Relaxed structures from a DFT study of an ordered monolayer of the thiol C6H6S (R-SH → RS* + ½ H2, R = phenyl) on bare Nb(110)

They can include metastable forms, forms that only their symmetry keeps from distorting, and reference structures, such as a clean host or a free molecule. Many lattices were held, and may come from another functional. Learned potentials proposed many of the starting structures, and made any amorphous part.

A slab (12 C, 10 H, 20 Nb and 2 S atoms), relaxed in rev-vdW-DF2 with the first 10 atoms held:
44
Lattice="-6.6563 2.6895 0 -0.9509 -5.3791 0 0 0 30" pbc="T T F"
Nb -2.853 -4.034 1
Nb -6.656 -1.345 1
Nb -3.804 -1.345 1
Nb -0.951 -1.345 1
Nb -4.755 1.345 1
Nb -4.755 -2.69 3.329
Nb -1.902 -2.69 3.329
Nb -5.705 0 3.329
Nb -2.853 0 3.329
Nb 0 0 3.329
Nb -2.868 -4.068 5.59
Nb -6.64 -1.321 5.617
Nb -4.756 1.34 5.647
Nb -3.808 -1.339 5.699
Nb -0.957 -1.34 5.655
Nb -2.01 -2.834 7.866
Nb -7.532 -2.566 7.911
Nb -4.786 -2.748 7.989
Nb -5.755 0.117 8.048
Nb -2.817 0.004 8.078
S -0.954 -1.4 9.544
S -4.377 -1.027 9.736
H -2.338 -3.462 10.938
C -1.211 -1.657 11.299
C -4.619 -0.811 11.489
H -5.814 -2.59 11.637
H -3.419 0.978 11.597
C -1.965 -2.763 11.697
H -1.136 -5.244 11.91
C -5.398 -1.739 12.18
C -0.737 -0.743 12.24
C -4.033 0.266 12.157
C -2.25 -2.94 13.049
H -2.842 -3.8 13.359
C -5.615 -1.574 13.547
C -4.247 0.411 13.528
C -1.017 -0.943 13.591
C -1.779 -2.036 14
H -6.231 -2.297 14.084
H -3.798 1.253 14.059
C -5.04 -0.501 14.226
H -0.659 -0.222 14.33
H -2.015 -2.179 15.058
H -5.209 -0.373 15.298

A slab (12 C, 10 H, 20 Nb and 2 S atoms), relaxed in rev-vdW-DF2 with the first 10 atoms held:
44
Lattice="2.8527 8.0686 0 -3.8036 2.6895 0 0 0 30" pbc="T T F"
Nb -1.902 1.345 1
Nb -2.853 4.034 1
Nb 0 4.034 1
Nb -0.951 6.724 1
Nb 1.902 6.724 1
Nb 0 0 3.329
Nb -0.951 2.69 3.329
Nb -1.902 5.379 3.329
Nb 0.951 5.379 3.329
Nb 0 8.069 3.329
Nb -0.001 4.029 5.633
Nb -2.821 4.077 5.584
Nb 1.906 6.726 5.634
Nb 0.918 9.369 5.584
Nb -0.95 6.722 5.723
Nb -1.019 2.594 7.844
Nb -3.73 2.79 7.84
Nb 0.934 5.375 7.965
Nb -1.914 5.329 8.1
Nb 0.035 8.099 8.083
S 0.04 3.821 9.649
S 2.071 6.758 9.614
H -2.435 3.847 11.117
H -0.309 6.867 11.173
C -0.295 3.84 11.413
C 1.826 6.862 11.381
H 0.13 9.552 11.832
C -1.619 3.842 11.85
C 0.524 6.89 11.883
H -2.024 6.535 11.968
C -0.882 9.586 12.24
C 0.755 3.846 12.331
C -1.883 3.855 13.22
C 0.324 6.945 13.258
H -2.917 3.885 13.557
C -1.096 9.647 13.619
C 0.477 3.84 13.697
H -0.688 6.963 13.656
C -0.842 3.844 14.147
C 1.413 6.984 14.131
H -0.236 9.657 14.292
H 1.296 3.831 14.42
H -1.059 3.85 15.219
H 1.247 7.021 15.211

A slab (12 C, 10 H, 20 Nb and 2 S atoms), relaxed in rev-vdW-DF2 with the first 10 atoms held:
44
Lattice="-6.6563 2.6895 0 -0.9509 -5.3791 0 0 0 30" pbc="T T F"
Nb -2.853 -4.034 1
Nb -6.656 -1.345 1
Nb -3.804 -1.345 1
Nb -0.951 -1.345 1
Nb -4.755 1.345 1
Nb -4.755 -2.69 3.329
Nb -1.902 -2.69 3.329
Nb -5.705 0 3.329
Nb -2.853 0 3.329
Nb 0 0 3.329
Nb -2.834 -4.006 5.613
Nb -0.951 -1.351 5.645
Nb -4.769 1.317 5.596
Nb -6.658 -1.339 5.698
Nb -3.81 -1.337 5.652
Nb -4.859 -2.827 7.889
Nb -2.768 0.143 7.893
Nb -0.02 -0.066 7.99
Nb -1.956 -2.557 8.055
Nb -5.668 -0.001 8.067
S -3.806 -1.353 9.533
S -7.244 -1.025 9.726
H -3.442 -3.686 11.149
C -3.834 -1.573 11.312
H -0.897 -1.34 11.292
C -7.177 -0.764 11.492
H -4.257 0.501 11.723
C -3.63 -2.852 11.832
H -6.765 -2.831 11.946
C -0.712 -2.163 11.991
C -4.052 -0.481 12.152
C -6.96 -1.838 12.355
C -3.621 -3.031 13.214
C -0.716 -1.958 13.368
C -4.042 -0.675 13.534
H -3.409 -4.019 13.622
C -6.959 -1.618 13.733
H -0.918 -0.961 13.758
C -3.82 -1.946 14.067
C -7.175 -0.338 14.244
H -4.241 0.17 14.196
H -6.762 -2.452 14.411
H -3.802 -2.09 15.15
H -0.532 -2.861 15.325

A slab (12 C, 10 H, 24 Nb and 2 S atoms), relaxed in rev-vdW-DF2 with the first 12 atoms held:
48
Lattice="-8.5581 0 0 -0.9509 -5.3791 0 0 0 30" pbc="T T F"
Nb -8.558 -4.034 1
Nb -5.705 -4.034 1
Nb -2.853 -4.034 1
Nb -6.656 -1.345 1
Nb -3.804 -1.345 1
Nb -0.951 -1.345 1
Nb -7.607 -2.69 3.329
Nb -4.755 -2.69 3.329
Nb -1.902 -2.69 3.329
Nb -5.705 0 3.329
Nb -2.853 0 3.329
Nb 0 0 3.329
Nb -5.735 -4.069 5.625
Nb -2.821 -3.997 5.624
Nb -0.981 -1.38 5.623
Nb -6.627 -1.305 5.623
Nb -8.557 -4.03 5.685
Nb -3.804 -1.344 5.684
Nb -3.719 -5.267 7.903
Nb -4.834 -2.795 7.901
Nb -7.53 -2.574 7.903
Nb -0.077 -0.098 7.906
Nb -6.653 -5.375 8.115
Nb -1.904 -2.682 8.109
S -8.551 -4.029 9.575
S -3.818 -1.332 9.569
C -8.52 -4.037 11.366
H -2.982 -3.36 11.448
C -3.778 -1.349 11.363
H -5.518 -4.721 11.527
H -7.144 -2.368 11.475
H -0.381 -0.328 11.511
C -7.732 -3.098 12.042
C -3.308 -2.487 12.025
C -9.278 -4.985 12.062
C -4.208 -0.223 12.068
C -7.703 -3.116 13.437
C -3.268 -2.491 13.42
C -9.239 -4.991 13.458
C -4.166 -0.242 13.463
H -2.897 -3.376 13.94
H -5.454 -4.744 14.02
H -7.083 -2.388 13.967
H -0.322 -0.351 14.005
C -8.454 -4.06 14.146
C -3.696 -1.372 14.14
H -8.427 -4.071 15.238
H -3.662 -1.379 15.232

A slab (12 C, 10 H, 24 Nb and 2 S atoms), relaxed in rev-vdW-DF2 with the first 12 atoms held:
48
Lattice="-4.7545 5.3791 0 -3.8036 -5.3791 0 0 0 30" pbc="T T F"
Nb -2.853 -4.034 1
Nb -6.656 -1.345 1
Nb -3.804 -1.345 1
Nb -0.951 -1.345 1
Nb -4.755 1.345 1
Nb -1.902 1.345 1
Nb -4.755 -2.69 3.329
Nb -1.902 -2.69 3.329
Nb -5.705 0 3.329
Nb -2.853 0 3.329
Nb 0 0 3.329
Nb -3.804 2.69 3.329
Nb -4.752 1.319 5.598
Nb -1.904 1.37 5.598
Nb -3.805 -1.351 5.68
Nb -6.656 -1.341 5.677
Nb -7.604 1.344 5.667
Nb -5.707 4.03 5.678
Nb -3.792 -5.32 7.929
Nb -2.772 0.099 7.925
Nb -3.889 2.58 7.923
Nb -4.842 -2.771 8.012
Nb -5.616 0.078 8.026
Nb -6.663 2.618 7.953
S -3.426 -1.521 9.628
S -7.057 -1.17 9.63
H -5.069 2.64 11.197
C -3.478 -1.41 11.411
C -7.401 -1.168 11.384
H -2.799 0.643 11.419
H -4.166 -3.449 11.653
H -5.991 0.414 11.814
C -4.552 3.318 11.885
C -3.117 -0.209 12.031
C -3.895 -2.516 12.16
C -6.735 -0.273 12.227
C -4.842 3.327 13.249
C -3.183 -0.115 13.421
C -3.955 -2.408 13.55
C -7.027 -0.284 13.592
H -5.606 2.65 13.64
H -2.912 0.826 13.908
H -4.281 -3.269 14.14
C -4.177 4.211 14.104
C -3.603 -1.211 14.181
H -6.501 0.404 14.259
H -4.408 4.215 15.172
H -3.659 -1.132 15.27

A slab (12 C, 10 H, 24 Nb and 2 S atoms), relaxed in rev-vdW-DF2 with the first 12 atoms held:
48
Lattice="0 8.0686 0 -5.7054 0 0 0 0 30" pbc="T T F"
Nb -4.755 1.345 1
Nb -1.902 1.345 1
Nb -2.853 4.034 1
Nb 0 4.034 1
Nb -3.804 6.724 1
Nb -0.951 6.724 1
Nb -2.853 0 3.329
Nb 0 0 3.329
Nb -3.804 2.689 3.329
Nb -0.951 2.689 3.329
Nb -4.755 5.379 3.329
Nb -1.902 5.379 3.329
Nb -4.736 1.346 5.635
Nb -2.861 4.034 5.553
Nb -0.004 4.039 5.63
Nb -0.954 6.725 5.637
Nb -1.889 1.335 5.68
Nb -3.803 6.733 5.681
Nb -0.95 2.681 7.868
Nb -3.762 2.801 7.877
Nb -1.975 5.252 7.871
Nb -4.768 5.408 7.93
Nb -5.674 0.043 8.037
Nb -2.794 8.025 8.1
S -1.118 6.651 9.646
S -4.282 1.265 9.684
H -0.605 2.783 11.087
H -3.23 5.407 11.141
C -4.432 1.745 11.403
C -1.347 6.442 11.411
C -5.544 2.489 11.814
C -2.505 5.797 11.865
H -5.184 7.394 11.94
H -2.566 0.802 11.97
C -3.433 1.375 12.31
C -0.39 6.921 12.31
C -5.663 2.852 13.156
C -2.717 5.668 13.237
H -0.823 3.437 13.478
H -3.622 5.167 13.592
C -3.568 1.738 13.652
C -0.618 6.792 13.682
C -4.68 2.47 14.077
C -1.782 6.174 14.148
H -2.792 1.443 14.365
H -5.581 7.182 14.384
H -4.781 2.75 15.129
H -1.958 6.078 15.222

A slab (12 C, 10 H, 24 Nb and 2 S atoms), relaxed in rev-vdW-DF2 with the first 12 atoms held:
48
Lattice="-4.7545 5.3791 0 -3.8036 -5.3791 0 0 0 30" pbc="T T F"
Nb -2.853 -4.034 1
Nb -6.656 -1.345 1
Nb -3.804 -1.345 1
Nb -0.951 -1.345 1
Nb -4.755 1.345 1
Nb -1.902 1.345 1
Nb -4.755 -2.69 3.329
Nb -1.902 -2.69 3.329
Nb -5.705 0 3.329
Nb -2.853 0 3.329
Nb 0 0 3.329
Nb -3.804 2.69 3.329
Nb -2.86 -4.014 5.639
Nb -6.633 -1.314 5.629
Nb -3.801 -1.341 5.641
Nb -0.952 -1.324 5.597
Nb -4.765 1.335 5.636
Nb -1.892 1.363 5.645
Nb -1.951 -2.563 7.935
Nb -3.774 2.743 7.93
Nb -3.835 -5.333 7.985
Nb -5.659 0.063 8.045
Nb -2.843 0.084 8.027
Nb -4.798 -2.62 8.186
S -7.278 1.211 9.709
S -5.273 3.709 9.723
C -4.064 1.183 9.932
C -3.91 2.626 10.099
C -6.42 -2.148 10.199
H -5.044 0.769 10.229
C -2.94 0.362 10.307
C -1.656 0.981 10.34
C -5.273 -2.963 10.401
H -6.357 -1.096 10.471
H -3.112 -0.593 10.805
H -0.879 0.397 10.816
H -4.436 -2.561 10.98
C -7.255 1.259 11.529
H -1.975 -2.025 11.617
H -4.038 4.559 11.82
C -2.2 -2.921 12.191
C -7.564 0.12 12.293
C -2.175 -2.868 13.585
C -7.535 0.183 13.687
H -1.939 -1.92 14.075
H -7.771 -0.717 14.261
C -7.212 1.373 14.342
H -7.192 1.415 15.432

A slab (12 C, 10 H, 28 Nb and 2 S atoms), relaxed in rev-vdW-DF2 with the first 14 atoms held:
52
Lattice="-9.509 2.6895 0 -0.9509 -5.3791 0 0 0 30" pbc="T T F"
Nb -2.853 -4.034 1
Nb -9.509 -1.345 1
Nb -6.656 -1.345 1
Nb -3.804 -1.345 1
Nb -0.951 -1.345 1
Nb -7.607 1.345 1
Nb -4.754 1.345 1
Nb -7.607 -2.69 3.329
Nb -4.755 -2.69 3.329
Nb -1.902 -2.69 3.329
Nb -8.558 0 3.329
Nb -5.705 0 3.329
Nb -2.853 0 3.329
Nb 0 0 3.329
Nb -5.661 -3.993 5.625
Nb -0.976 -1.356 5.618
Nb -7.609 1.296 5.584
Nb -2.877 -4.039 5.699
Nb -9.517 -1.361 5.676
Nb -3.806 -1.367 5.69
Nb -6.63 -1.347 5.675
Nb -7.695 -2.855 7.88
Nb -5.56 0.148 7.887
Nb -9.516 2.544 7.868
Nb -1.924 -2.643 8.035
Nb -8.512 -0.065 7.996
Nb -2.823 0.064 7.954
Nb -4.778 -2.645 8.251
S -6.732 -1.27 9.505
S -9.985 -1.265 9.714
C -3.261 -3.749 9.887
H -2.249 0.486 9.951
C -1.978 -3.108 10.227
C -4.397 -3.198 10.642
H -5.302 -3.81 10.672
C -1.877 -2.014 11.103
H -0.889 -1.566 11.253
C -7.062 -1.074 11.26
H -8.308 -2.836 11.386
H -5.878 0.717 11.392
C -4.209 -2.232 11.645
C -2.986 -1.594 11.845
C -7.877 -1.991 11.929
C -6.507 0.012 11.938
H -5.044 -1.995 12.302
H -2.885 -0.799 12.587
C -8.141 -1.805 13.288
C -6.738 0.164 13.305
H -8.802 -2.503 13.805
H -6.271 0.994 13.84
C -7.563 -0.739 13.981
H -7.758 -0.61 15.048

A slab (12 C, 10 H, 28 Nb and 2 S atoms), relaxed in rev-vdW-DF2 with the first 14 atoms held:
52
Lattice="4.7545 10.7582 0 -3.8036 2.6895 0 0 0 30" pbc="T T F"
Nb -1.902 1.345 1
Nb -2.853 4.034 1
Nb 0 4.034 1
Nb -0.951 6.724 1
Nb 1.902 6.724 1
Nb 0.951 9.413 1
Nb 3.804 9.413 1
Nb 0 0 3.329
Nb -0.951 2.689 3.329
Nb -1.902 5.379 3.329
Nb 0.951 5.379 3.329
Nb 0 8.069 3.329
Nb 2.853 8.069 3.329
Nb 1.902 10.758 3.329
Nb 0.003 4.033 5.537
Nb 0.928 9.378 5.631
Nb 3.825 9.451 5.632
Nb -1.903 1.35 5.693
Nb -2.865 4.014 5.669
Nb -0.936 6.743 5.67
Nb 1.903 6.721 5.693
Nb -1.895 5.379 7.822
Nb -0.873 2.788 7.88
Nb 0.889 5.274 7.882
Nb 2.923 8.171 7.904
Nb 1.829 10.666 7.906
Nb 0.009 8.079 8.095
Nb 4.746 10.755 8.097
S -1.92 1.381 9.575
S 1.883 6.725 9.573
C -1.857 1.34 11.368
H 0.232 1.893 11.428
C 1.968 6.711 11.365
H -1.62 7.251 11.464
H 1.765 8.86 11.51
H 0.813 11.54 11.553
C -0.656 1.641 12.017
C 2.124 5.493 12.036
C 1.898 7.922 12.059
C 1.745 11.762 12.085
C -0.612 1.601 13.411
C 2.22 5.496 13.427
C 1.992 7.909 13.452
C 1.803 11.729 13.48
H 0.327 1.82 13.926
H -1.441 7.24 13.958
H 1.928 8.853 13.999
H 0.902 11.478 14.046
C -1.757 1.268 14.143
C 2.154 6.7 14.136
H -1.717 1.241 15.234
H 2.233 6.696 15.226

A slab (12 C, 10 H, 28 Nb and 2 S atoms), relaxed in rev-vdW-DF2 with the first 14 atoms held:
52
Lattice="-9.509 2.6895 0 -0.9509 -5.3791 0 0 0 30" pbc="T T F"
Nb -2.853 -4.034 1
Nb -9.509 -1.345 1
Nb -6.656 -1.345 1
Nb -3.804 -1.345 1
Nb -0.951 -1.345 1
Nb -7.607 1.345 1
Nb -4.754 1.345 1
Nb -7.607 -2.69 3.329
Nb -4.755 -2.69 3.329
Nb -1.902 -2.69 3.329
Nb -8.558 0 3.329
Nb -5.705 0 3.329
Nb -2.853 0 3.329
Nb 0 0 3.329
Nb -5.689 -3.994 5.629
Nb -3.823 -1.389 5.628
Nb -0.932 -1.314 5.624
Nb -7.627 1.313 5.628
Nb -2.858 -4.039 5.671
Nb -9.51 -1.345 5.685
Nb -6.655 -1.343 5.671
Nb -7.73 -2.803 7.92
Nb -1.789 -2.585 7.913
Nb -2.93 -0.119 7.894
Nb -5.63 0.118 7.896
Nb -8.515 0.001 7.969
Nb -0.05 -0.008 7.968
Nb -4.76 -2.692 8.102
S -2.921 -3.998 9.55
S -6.584 -1.387 9.553
C -2.809 -4.174 11.33
C -6.585 -1.283 11.345
H -3.38 -0.336 11.395
H -7.496 0.68 11.358
H -1.257 -2.678 11.509
H -5.664 -3.227 11.58
C -1.891 -3.396 12.04
C -7.098 -0.14 11.965
C -2.678 0.272 11.976
C -6.054 -2.34 12.089
C -1.792 -3.56 13.423
C -7.084 -0.063 13.359
C -2.575 0.125 13.36
C -6.035 -2.246 13.482
H -3.213 -0.603 13.869
H -7.483 0.828 13.851
H -1.071 -2.961 13.984
C -2.608 -4.484 14.084
H -5.617 -3.069 14.067
C -6.553 -1.112 14.117
H -2.524 -4.607 15.166
H -6.543 -1.046 15.208

A slab (12 C, 10 H, 28 Nb and 2 S atoms), relaxed in rev-vdW-DF2 with the first 14 atoms held:
52
Lattice="-9.509 2.6895 0 -0.9509 -5.3791 0 0 0 30" pbc="T T F"
Nb -2.853 -4.034 1
Nb -9.509 -1.345 1
Nb -6.656 -1.345 1
Nb -3.804 -1.345 1
Nb -0.951 -1.345 1
Nb -7.607 1.345 1
Nb -4.754 1.345 1
Nb -7.607 -2.69 3.329
Nb -4.755 -2.69 3.329
Nb -1.902 -2.69 3.329
Nb -8.558 0 3.329
Nb -5.705 0 3.329
Nb -2.853 0 3.329
Nb 0 0 3.329
Nb -0.989 -1.38 5.629
Nb -9.505 -1.346 5.633
Nb -7.571 1.394 5.596
Nb -5.68 -4.031 5.665
Nb -2.855 -4.04 5.664
Nb -6.649 -1.362 5.652
Nb -3.839 -1.38 5.661
Nb -8.458 0.102 7.796
Nb -1.876 -2.808 8.019
Nb -7.617 -2.675 8.003
Nb -2.892 -0.058 7.951
Nb -0.037 -0.134 8.003
Nb -5.671 0.08 7.971
Nb -4.818 -2.726 8.294
S -9.35 -1.315 9.565
C -4.258 -0.72 9.839
S -1.529 -1.076 9.865
C -5.496 1.376 10.027
H -4.177 -1.789 10.078
C -5.547 -0.103 10.137
C -2.998 -0.068 10.133
C -3.952 -4.059 10.43
H -7.35 -3.481 10.394
C -5.206 -3.379 10.508
H -6.268 -0.607 10.786
H -3.053 -3.595 10.853
H -8.049 0.676 11.13
H -5.32 -2.567 11.232
C -9.334 -1.044 11.343
C -8.571 0.022 11.834
H -0.199 0.004 11.824
C -10.061 -1.86 12.215
C -8.511 0.25 13.208
C -10.013 -1.606 13.588
H -7.905 1.075 13.589
C -9.233 -0.561 14.088
H -1.08 -4.927 14.268
H -9.189 -0.376 15.164
